{"formula": "quartz (SiO2)", "sg": "P3_221, trigonal", "case": "As–H complex (As(Si)–H(i)), lowest-energy structure taken separately for each charge", "xc": "DFT-HSE06", "remark": "not checked against measurements", "relaxation volume (charge 0) [Å³]": 24.6, "slope of the formation energy with tensile biaxial strain in the (001) plane (charge 0) [meV/%]": -103, "slope of the formation energy with tensile strain under uniaxial stress along [100] (charge 0, minimum over orientations) [meV/%]": -70, "slope of the formation energy with tensile strain under uniaxial stress along [100] (charge 0, maximum over orientations) [meV/%]": -21}
{"formula": "butanal adsorbed on hydroxylated anatase TiO2(001), with 4.7 terminal OH per nm²", "case": "not dissociated, surface concentration 0.78E14 cm-2", "xc": "ωB97M-V//r²SCAN+rVV10", "remark": "not checked against measurements; the real surface's reconstruction is left out; at best metastable, as a reacted form is lower in r2SCAN+rVV10; a bond of the surface opens", "adsorption energy (negative if bound) [eV]": -0.88}
{"formula": "bixbyite In2O3", "case": "vanadium-on-In substitution, on In bonded to 6 O at 2.19 Å on average, magnetization 0 μB per cell at charge +2 and 1 μB per cell at charge +1", "xc": "DFT-r2SCAN", "remark": "such values missed their lab check", "relaxation energy (charge +2, from the geometry of charge +1) [eV]": 0.81, "Huang Rhys factor (charge +2, from the geometry of charge +1)": 19, "effective phonon energy (charge +2, along the +2/+1 configuration coordinate) [meV]": 37, "effective phonon energy (charge +1, along the +2/+1 configuration coordinate) [meV]": 36}
{"formula": "elementary step CH3CH2C(C)O* + * → CH3CHC(C)O* + H* on Ru(10-15)", "xc": "r²SCAN+rVV10//rev-vdW-DF2", "remark": "the same calculation in rev-vdW-DF2 missed its lab check", "activation barrier from the adsorbed reactant [eV]": 0.41}
{"formula": "reaction MoO2Cl2(g) + 4 BH3(g) → Mo(s) + 2 BH2Cl(g) + 2 BH2OH(g) + H2(g)", "xc": "ωB97M(2) with measured sublimation enthalpies", "remark": "the same calculation in ωB97M-V missed its lab check", "reaction enthalpy at 298 K [eV]": -4.74}
{"formula": "CuAl", "sg": "C2/m, monoclinic", "case": "exact stoichiometry, axes chosen so that β = 125°", "xc": "PBEsol + transition-state theory with r²SCAN vibrations", "remark": "the same calculation in r2SCAN missed its lab check on diffusion in compounds; leaves out a mechanism that could be faster; a lower path may exist", "Arrhenius activation energy at 300 °C of the net-transport (not tracer) diffusivity of Al (along b) [eV]": 1.76, "log10 of the net-transport (not tracer) diffusivity of Al in cm²/s at 100 °C (along b)": -24.8, "log10 of the net-transport (not tracer) diffusivity of Al in cm²/s at 300 °C (along b)": -16.5, "log10 of the net-transport (not tracer) diffusivity of Al in cm²/s at 400 °C (along b)": -14.2}
{"formula": "gas-phase dissociative electron attachment e⁻ + Si(CH2Ph)F3 → SiF3 + CH2Ph⁻", "xc": "PBE0-D3(BJ)//ωB97X-D3(BJ)", "remark": "not checked against measurements", "thermochemical threshold energy at 0 K [eV]": 2.77}
{"formula": "3-atom Ag cluster on a θ-TaN(0001) slab whose next N plane is replaced entirely by NH", "case": "most favorable adsorption geometry found, cluster unreacted with the surface", "xc": "RPBE", "remark": "the same calculation in r2SCAN+rVV10 missed its lab check; an idealized termination", "binding energy per atom against isolated adatoms (positive if bound) [eV]": 0.70, "energy to detach one atom as an isolated adatom [eV]": 0.81, "energy per atom relative to the bulk metal [eV]": 1.14, "binding energy per atom against free atoms (positive if bound) [eV]": 0.88}
{"formula": "P21/c-phase ZrO2 with 6.25% of the cation sites taken by Sc and 3.12% of the anion sites taken by F", "case": "fully relaxed Zr30Sc2O62F2 supercell, one special quasi-random structure", "xc": "DFT-PBEsol", "remark": "not checked against measurements", "mean optical permittivity": 5.20}
{"formula": "bare TiN(100)", "case": "inhibitor layer of pyrrole (bound by pyrrole → C4H4N* + ½ H2), 1.78 nm² cell", "xc": "rev-vdW-DF2//r²SCAN+rVV10", "remark": "r2SCAN+rVV10 missed its lab check on layers' densities and losses", "reaction energy per added molecule (from 0 to 0.6 per nm²) [eV]": -1.03, "reaction energy per added molecule (from 0.6 to 1.1 per nm²) [eV]": -1.07, "reaction energy per added molecule (from 1.1 to 1.7 per nm²) [eV]": -0.99, "reaction energy per added molecule (from 1.7 to 2.2 per nm²) [eV]": -1.04, "reaction energy per added molecule (from 2.2 to 3.4 per nm²) [eV]": -0.89, "reaction energy per added molecule (from 3.4 to 3.9 per nm²) [eV]": -0.49}
{"formula": "gas-phase dissociative ionization e⁻ + HfF(NMe2)2 → HfF(NMe2) + NMe2⁺ + 2 e⁻", "xc": "PBE0-D3(BJ)//ωB97X-D3(BJ)", "remark": "not checked against measurements; a ground state's spin is unsure; the ion is taken intact, though it has a lower isomer", "thermochemical threshold energy at 0 K [eV]": 12.56}
{"formula": "Pt(111) with 8.4×10¹⁴ F/cm² on its terrace", "case": "etch step *PtF5 + *F → PtF6(g) (the Pt is an adatom, and takes F from the terrace), periodic surface cell, 1.07 nm² in area", "xc": "RPBE//r²SCAN+rVV10", "remark": "not checked against measurements; its electronic state is in doubt; the open-shell product is less sure", "overall barrier (largest rise from any state to a later one, desorption included) [eV]": 0.75}
{"formula": "antipolar Pbca-HfO2 with 3.12% of the host cations replaced by barium and 1.56% of the oxygen sites left vacant to compensate", "case": "on a (001) polar-phase template at -1% epitaxial strain, in its own energetically favored orientation, one Hf31BaO63 quasirandom configuration", "xc": "r²SCAN+rVV10", "volume per cation site [Å³]": 32.96, "mean in-plane stress (positive if tensile) [GPa]": -3.2}
{"formula": "GaAs", "case": "B-on-Ga substitution (B(Ga)), lowest-energy structure taken separately for each charge", "xc": "DD-r²SCAN", "isotropic principal value of the elastic dipole (positive if it expands the crystal) (charge 0) [eV]": -10.0}
{"formula": "splitting of Ta(CH3O)5* into Ta(CH3O)4* and CH3O* on the TaSi2(10-12) surface with silicon as the outermost layer", "xc": "RPBE//rev-vdW-DF2", "energy of the transition state relative to the gas-phase reactant [eV]": 0.87}
{"formula": "clean (111) facet of Cu", "case": "reaction Ta(NMe2)5 → C10H29N5Ta* + H* (by C-H scission; Ta(NMe2)5 = pentakis(dimethylamido)tantalum) at a full inhibitor layer of butanethiol (bound by BuSH → C4H9S* + ½ H2; 6.1 per nm²), less one molecule per cell,, 1.48 nm² of surface per supercell", "xc": "optB88-vdW//r²SCAN+rVV10", "remark": "not checked against measurements; a surface atom is drawn up, over an unknown barrier; from a constrained structure, not a true saddle", "transition-state energy (relative to the separated reactants) [eV]": 2.33, "activation barrier (from the adsorbed state) [eV]": 3.13, "shift of the transition-state energy by the inhibitor (inhibited less uninhibited surface, each at its best site) [eV]": 2.92}
{"formula": "AlN(10-10) clean surface", "case": "reaction H2O(g) → OH* + H* (dissociative adsorption; OH goes to the Al atom and H to the N atom) at two top atoms that surface each other across a trough (bare Al and bare N), slab model with a 1.23 nm² lateral cell", "xc": "HSE06-D3(BJ)//r²SCAN+rVV10", "remark": "not checked against measurements", "reaction energy (from the separated reactants to the product) [eV]": -2.79}
{"formula": "gas-phase dissociative ionization e⁻ + AlMe(vinyl) → AlMe⁺ + C2H3 + 2 e⁻", "xc": "B2GP-PLYP-D3(BJ)//ωB97X-D3(BJ)", "remark": "not checked against measurements", "thermochemical threshold energy at 0 K [eV]": 9.96}
{"formula": "bare Si(100), with buckled dimers (p(2×2))", "case": "band of the antisymmetric deformation of CH3 bonded to C (mixed with the antisymmetric deformation of CH3 bonded to N; scissor of CH2 bonded to C and N; 8 modes per cell) at the reacting site after the step Hf(NEtMe)4 → Hf(NEtMe)3* + NEtMe*, 1.2 nm² cell", "xc": "r²SCAN+rVV10", "remark": "the product may have lower forms", "share of the named motion in the band [%]": 60}
{"formula": "gas-phase dissociation InMe3(SMe2) → InMe3 + Me2S", "xc": "r²SCAN-D4//ωB97X-D3(BJ)", "remark": "not checked against measurements", "bond dissociation energy at 0 K [eV]": 0.58}
{"formula": "gas-phase dissociation pyrimidine → C4H3N2 (SMILES [c]1cncnc1) + H", "xc": "B2GP-PLYP-D3(BJ)//ωB97X-D3(BJ)", "remark": "not checked against measurements", "bond dissociation energy at 0 K [eV]": 4.85}
{"formula": "Mg + Pb system (two neutral atoms in free space)", "case": "lowest-energy state found, with respect to the isolated atoms", "xc": "scalar-relativistic ωB97M-V", "remark": "not checked against measurements", "interaction energy (0.25 Å apart) [eV]": 9308.3, "interaction energy (0.3 Å apart) [eV]": 5987.9, "interaction energy (0.35 Å apart) [eV]": 4047.6, "interaction energy (0.4 Å apart) [eV]": 2836.1, "interaction energy (0.45 Å apart) [eV]": 2031.5, "interaction energy (0.5 Å apart) [eV]": 1480.2}
{"formula": "gas-phase dissociation SiHMe → SiMe + H", "xc": "r²SCAN-D4//ωB97X-D3(BJ)", "remark": "not checked against measurements", "bond dissociation energy at 0 K [eV]": 3.08}
{"formula": "all-amorphous Al2O3-on-InGa3Zn2O8 stack", "case": "In atom (bonded to 5 O at 2.03 to 2.31 Å; 3.1 Å from the defect's centre; 2.4 Å into the amorphous InGa3Zn2O8 from the interface) at an O vacancy with added 2 H (charge +4; 0.7 Å into the amorphous InGa3Zn2O8 from the interface) in a stack", "xc": "HSE06 ΔSCF", "remark": "atoms' shifts narrowly missed their lab check; one small model of the interface; includes a wider rearrangement of the stack; the passivant doesn't stay bonded at the defect", "core-level In 3d binding-energy shift (relative to the mean line inside the amorphous InGa3Zn2O8 without the defect) [eV]": 0.93}
{"formula": "an O vacancy with added H near the interface of amorphous HfO2 on amorphous In3GaZn2O8", "case": "0.8 Å into the amorphous HfO2 from interface 1", "xc": "HISS", "remark": "one site in one model; one charge is only metastable; the passivant doesn't stay bonded at the defect; the defect moves or rebonds away from this site; the same calculation in HSE06 missed its lab check", "transition level above valence band of amorphous In3GaZn2O8 (+3/+1) [eV]": 3.25}
{"formula": "the gas-phase ion-pair formation e⁻ + ZnMe(NHtBu) → Zn(NHtBu)⁺ + CH3⁻ + e⁻", "xc": "r²SCAN-D4//ωB97X-D3(BJ)", "remark": "not checked against measurements", "thermochemical threshold energy at 0 K [eV]": 10.53}
{"formula": "HCl adsorbed on the Cl-precovered (8.6 nm⁻²), Al/Sc-terminated Al3Sc(111) surface", "case": "slab area 1.16 × 10⁻¹⁴ cm² per cell", "xc": "RPBE//rev-vdW-DF2", "remark": "the same calculation in rev-vdW-DF2 missed its lab check on clean surfaces; an adsorbed state may be short-lived; it binds differently on the clean surface", "change in adsorption energy from the clean surface (positive if weaker) [eV]": 0.21}
{"formula": "gaseous GeH3F", "case": "name: fluorogermane", "xc": "ωB97M-V//ωB97X-D3(BJ)", "remark": "not checked against measurements; the ion is at best metastable", "adiabatic electron affinity [eV]": -0.41, "anion vertical detachment energy [eV]": 1.44}
{"formula": "aqueous conversion of [Hf(HPO4)(H2O)6]²⁺ (dodecahedral, singlet, ligand bound by 2 phosphoryl O, protonated at phosphoryl O) to [Hf(HPO4)(H2O)7]²⁺ (tricapped trigonal prismatic, singlet, ligand bound by 2 phosphoryl O, protonated at phosphoryl O)", "case": "balanced by liquid water; ligand, in any protonation state: phosphate", "xc": "r²SCAN-D4/SMD//B3LYP-D4 with no outer waters", "remark": "not checked against measurements", "standard Gibbs energy change at 25 °C [kJ/mol]": 29.1}
{"formula": "hydroxylated monoclinic HfO2(001), with 7.6 bridging OH per nm²", "case": "reaction O-H* + GaMe3 → O-GaMe2* + CH4 (first ligand exchange), 1.06 nm² cell", "xc": "rev-vdW-DF2//r²SCAN+rVV10", "remark": "not checked against measurements", "adsorption energy before reaction (negative if bound) [eV]": -0.93, "reaction energy (from the separated reactants to the separated products) [eV]": -1.13, "reaction energy (from the separated reactants to the separated products, at the best site found) [eV]": -1.92, "reaction energy (from the separated reactants to the adsorbed products, before desorption) [eV]": -1.29, "desorption energy of the gaseous product [eV]": 0.16}
{"formula": "otherwise hydrogen-terminated Ge(001) 2x1 surface", "case": "reaction Ge2H6(g) → Ge2H5* + H* (dissociative adsorption) at the two atoms of one dimer (bare Ge and bare Ge), slab model with a 2.56 nm² lateral cell", "xc": "rev-vdW-DF2//r²SCAN+rVV10", "remark": "not checked against measurements", "adsorption energy before reaction (negative if bound) [eV]": -0.48, "reaction energy (from the separated reactants to the product) [eV]": -1.62}
{"formula": "amorphous InGaZnO4 of low density (4.75 g/cm³)", "case": "O atom (bonded to 1 Ga and 2 Zn at 1.85 to 1.95 Å), defect-free, quenched sample 8", "xc": "HSE06 on r²SCAN geometries", "remark": "such values missed their lab check; a learned potential made the glass", "quadrupole coupling C_Q of ¹⁷O [MHz]": 4.81}